r2SCAN+rVV10 gives a polar o-phase (Pca21) Hf$_{0.5}$Zr$_{0.5}$O$_{2}$ (111) film with 5 layers of metal ions and vacuum on both sides (polar along c, Hf and Zr ordered in alternate layers, after adsorption of 3 NH$_{3}$ on each face of the 45 Å² cell) (remark: not checked against measurements) an average bond length d$_{avg}$ of O coordinated to 4 metal atoms at the surface with negative polarization charge of 2.19 Å and an average partial charge (Bader) of O with cation coordination number 4 at the negative polar surface of -1.34 e. r2SCAN+rVV10 predicts that a free-standing rock-salt (Fm-3m) ZnO(110) slab with 7 cation layers (clean surface) (remark: not checked against measurements; it may have no barrier to the lower form; only metastable) has a ⟨M–O⟩ bond length of 4-coordinated surface O atoms of 2.08 Å and an average Bader charge of 4-fold coordinated surface O of -1.23 e. r2SCAN+rVV10 predicts that a polar o-phase (Pca21) ZrO$_{2}$ (001) film with 6 layers of metal ions and vacuum on both sides (1 HCl added per 27 Å² cell on each of the two surfaces, polar c axis, (+) and (−) faces those of the as-cut slab) (remark: not checked against measurements; the film left that phase as it relaxed, and what it became depends on the search) has an average bond length d$_{avg}$ of O coordinated to 4 metal atoms at the surface with negative polarization charge of 2.21 Å, an average partial charge (Bader) of O with cation coordination number 4 at the negative polar surface of -1.35 e, an average M–OH distance for OH bridging 2 metal centers on the P− side of 2.17 Å and a Bader charge averaged over OH species bonded to 2 cations at the surface with negative bound charge of -0.68 e. r2SCAN+rVV10 gives a polar o-phase (Pca21) HfO$_{2}$ (111) film with 5 layers of metal ions and vacuum on both sides (P ∥ c, Cl⁻(ads) on the P+ face and H⁺(ads) on the P− face, 1 of each per 45 Å² cell) (remark: not checked against measurements) an avg. O bond length (O CN = 4, positive polar face) of 2.17 Å and a mean Bader partial charge on oxygen atoms bridging 4 cations at the face toward which the polarization points of -1.34 e. r2SCAN+rVV10 predicts that a free-standing rock-salt (Fm-3m) MgO(110) slab with 7 cation layers (clean surface) (remark: not checked against measurements) has a ⟨M–O⟩ bond length of 4-coordinated surface O atoms of 2.06 Å and an average Bader charge of 4-fold coordinated surface O of -1.64 e.